First-principles data

When a silver-on-tantalum substitution (site 1 of 2) in 4Hc-tantalum diselenide [P6₃mc, #186] (1/12 substitution) is calculated with r²SCAN+D3(BJ), the lattice parameter along the a axis is 3.467 Å, the lattice constant c is 25.56 Å, the mean distance between the dopant and its 6 nearest neighbours is 2.741 Å and the ΔV_atom/V_atom is 0.826 %.
When Ga₄NP₂As [P4̄m2, #115] is calculated with DFT-r2SCAN, the lattice parameter along the a axis is 3.743 Å and the lattice constant c is 10.42 Å.
We ran r²SCAN+rVV10 on TaW3S2Se6 [Pm] and found that its lattice parameter along the a axis is 5.725 Å, its length of lattice vector b is 3.305 Å and its lattice constant c is 12.87 Å.
We ran r²SCAN+D3(BJ) on an arsenic-on-selenium substitution (site 4 of 4) in AlSe (aluminum monoselenide) [P6₃mc, #186] (1/24 substitution) and found that its lattice parameter along the a axis is 3.760 Å, its lattice constant c is 32.44 Å, its mean distance between the dopant and its 3 nearest neighbours is 2.391 Å and its ΔV_atom/V_atom is -0.364 %.
When Ga₅InP₃As₃ [Pmm2, #25] is calculated with DFT-r2SCAN, the lattice parameter along the a axis is 3.980 Å, the length of lattice vector b is 11.96 Å and the lattice constant c is 5.636 Å.
We ran DFT-r2SCAN on intermetallic Hf₂NiAl₃ [R3̄m, #166] and found that its lattice parameter along the a axis is 5.208 Å and its lattice constant c is 12.29 Å.
When a copper-on-cadmium substitution (site 3 of 3) in cadmium mercury selenide (Cd₃Hg₂Se₅) [R3m, #160] (Cu doping level: 16.7%) is calculated with DFT-r2SCAN, the lattice parameter along the a axis is 4.299 Å, the lattice constant c is 52.77 Å, the mean distance between the dopant and its 4 nearest neighbours is 2.492 Å and the ΔV_atom/V_atom is -3.361 %.
When lanthanum yttrium oxide (LaY₃O₆) [R3, #146] is calculated with DFT-HSE06, the lattice parameter along the a axis is 5.875 Å and the lattice constant c is 15.18 Å.
We ran DFT-r2SCAN on a phosphorus-on-oxygen substitution (site 2 of 3) in cadmium zinc oxide (Cd₃ZnO₄) [Pmn2₁, #31] (1/16 substitution) and found that its lattice parameter along the a axis is 7.015 Å, its length of lattice vector b is 6.104 Å, its lattice constant c is 5.752 Å, its mean distance between the dopant and its 4 nearest neighbours is 2.455 Å and its ΔV_atom/V_atom is 2.508 %.
When intermetallic La₆PdIn₂ [P6̄2m, #189] is calculated with DFT-r2SCAN, the lattice parameter along the a axis is 9.105 Å, the lattice constant c is 3.999 Å, the volumetric mass density is 6.763 g/cm^3, the nearest-neighbor distance averaged over all atoms is 3.232 Å and the average distance between Pd and its 6 nearest neighbours is 3.000 Å.
When a selenium-on-bromine substitution (next to 3 Mo) in MoWAs₂Br₂ [P3m1, #156] (1/8 substitution) is calculated with r²SCAN+D3(BJ), the lattice parameter along the a axis is 3.295 Å, the lattice constant c is 12.96 Å, the mean distance between the dopant and its 3 nearest neighbours is 2.507 Å and the ΔV_atom/V_atom is -0.619 %.
When a gallium-on-cobalt substitution (site 2 of 2) in intermetallic MnFe₄Co₂ [Fmm2, #42] (Ga doping level: 12.5%) is calculated with DFT-r2SCAN, the lattice parameter along the a axis is 2.900 Å, the length of lattice vector b is 4.054 Å, the lattice constant c is 28.57 Å, the mean distance between the dopant and its 8 nearest neighbours is 2.508 Å and the ΔV_atom/V_atom is 5.839 %.
When MgPd7Sb2As2 [C2/m] is calculated with DFT-r2SCAN, the lattice parameter along the a axis is 5.508 Å, the length of lattice vector b is 5.508 Å and the lattice constant c is 15.31 Å.
We ran DFT-PBEsol on a cobalt-on-manganese substitution in intermetallic Mn₃Pt [Pm3̄m, #221] (1/24 substitution) (remark: doubtful) and found that its lattice parameter along the a axis is 3.646 Å, its mean distance between the dopant and its 12 nearest neighbours is 2.571 Å and its ΔV_atom/V_atom is 4.594 %.
When a cadmium-on-tin substitution in Ca₂SnO₄ (calcium orthostannate) [Pbam, #55] (1/4 substitution) is calculated with DFT-r2SCAN, the lattice parameter along the a axis is 5.778 Å, the length of lattice vector b is 9.662 Å, the lattice constant c is 3.298 Å, the mean distance between the dopant and its 6 nearest neighbours is 2.216 Å and the ΔV_atom/V_atom is 0.997 %.
We ran DFT-r2SCAN on a cadmium-on-silver substitution (next to 2 Ag and 10 Au) in intermetallic Au₇Ag₃ [C2/m, #12] (Cd doping level: 16.7%) and found that its lattice parameter along the a axis is 14.83 Å, its length of lattice vector b is 4.132 Å, its lattice constant c is 5.822 Å, its mean distance between the dopant and its 12 nearest neighbours is 2.922 Å and its ΔV_atom/V_atom is 0.589 %.
When a tantalum-on-zirconium substitution (site 2 of 3) in zirconium titanium nitride (Zr₅Ti₂N₇) [I4/mmm, #139] (Ta doping level: 10%) is calculated with DFT-r2SCAN, the lattice parameter along the a axis is 3.174 Å, the lattice constant c is 31.44 Å, the mean distance between the dopant and its 6 nearest neighbours is 2.255 Å and the ΔV_atom/V_atom is -1.055 %.
We ran DFT-r2SCAN on magnesium ruthenium arsenide (MgRuAs) [P6̄2m, #189] and found that its lattice parameter along the a axis is 6.706 Å and its lattice constant c is 3.598 Å.
When cesium ytterbium iodide (CsYbI₃) [Pnma, #62] is calculated with DFT-PBEsol, the lattice parameter along the a axis is 8.623 Å, the length of lattice vector b is 12.09 Å, the lattice constant c is 8.320 Å, the volumetric mass density is 5.259 g/cm^3, the nearest-neighbor distance averaged over all atoms is 3.216 Å and the shortest interatomic distance is 3.066 Å.
We ran DFT-r2SCAN on Hf₂N₂O [C2/m, #12] and found that its lattice parameter along the a axis is 13.59 Å, its length of lattice vector b is 3.239 Å, its lattice constant c is 8.124 Å and its lattice parameter β (conventional cell) is 100.4 °.
We ran DFT-r2SCAN on rubidium lithium vanadium chloride (Rb₂LiVCl₆) [R3̄m, #166] and found that its lattice parameter along the a axis is 7.041 Å and its lattice constant c is 34.95 Å.
We ran DFT-r2SCAN on La₈AsTe₄S₃ [R3̄m, #166] and found that its lattice parameter along the a axis is 8.708 Å and its lattice constant c is 22.14 Å.
When an aluminum-on-germanium substitution in lanthanum iridium tin germanide (LaIr₂SnGe) [P4/nmm, #129] (1/8 substitution) is calculated with DFT-r2SCAN, the lattice parameter along the a axis is 4.419 Å, the lattice constant c is 10.48 Å, the mean distance between the dopant and its 4 nearest neighbours is 2.532 Å and the ΔV_atom/V_atom is -0.021 %.
When intermetallic NdFe₄Al₈ [I4/mmm, #139] is calculated with DFT-PBEsol, the lattice parameter along the a axis is 8.653 Å and the lattice constant c is 4.964 Å. When NdFe4Al8 (I4/mmm) is measured, a = 8.78, c = 5.04 Å (ThMn12 type, X-ray diffraction).